{"formula": "rutile TiO2", "case": "(110) film strained 25% of the way to the lattice of RuO2, space group Cmmm", "xc": "LDA", "remark": "not checked against measurements", "E(strained) − E(stress-free) [meV per formula unit]": 7.1, "mean in-plane stress (positive for tension) [GPa]": 2.0, "in-plane strain imposed via the basal lattice parameter (positive = tensile) [%]": -0.67, "in-plane strain εc imposed through lattice constant c (tensile > 0) [%]": 1.35}